DFT results

Calculations on Mo2Zn9Ga3 (P-3m1) with r²SCAN+rVV10 yield a shear modulus of 61 GPa and a Young's modulus of 156 GPa.
Calculations on Zn2SnSiN4 (Pc) with DFT-r2SCAN yield a shear modulus of 92 GPa and a Young's modulus of 236 GPa.
Calculations on Li4Pd2Sn (P1) with r²SCAN+rVV10 yield a shear modulus of 25 GPa and a Young's modulus of 66 GPa.
Calculations on Nb7Te6 (P-1) with DFT-r2SCAN yield a shear modulus of 32 GPa and a Young's modulus of 79 GPa.
With DFT-r2SCAN, we obtain for CaGa2Te4 (Cccm) a shear modulus of 16 GPa and a Young's modulus of 40 GPa.
Calculations on BaY2ZnO5 (Pnma) with DFT-r2SCAN yield a shear modulus of 68 GPa and a Young's modulus of 175 GPa.
With r²SCAN+rVV10, we obtain for KAgHfTe3 (P2_1/m) a shear modulus of 16 GPa and a Young's modulus of 41 GPa.
With DFT-r2SCAN, we obtain for CaHfSi2O7 (C2) a shear modulus of 69 GPa and a Young's modulus of 180 GPa.
With DFT-r2SCAN, we obtain for La3ScO6 (Ia-3) a shear modulus of 46 GPa and a Young's modulus of 124 GPa.
Calculations on LiVN2 (Pna2_1) with DFT-r2SCAN yield a shear modulus of 51 GPa and a Young's modulus of 128 GPa.
With DFT-r2SCAN, we obtain for Sc3MoN4 (I-43m) a shear modulus of 171 GPa and a Young's modulus of 415 GPa.
With DFT-r2SCAN, we obtain for wurtzite cadmium(II) telluride a shear modulus of 14 GPa and a Young's modulus of 37 GPa. Measurements on CdTe (F-43m) find a shear modulus of 14.2 GPa. Measurements on CdTe (zincblende, F-43m) find a Young's modulus of 37 GPa.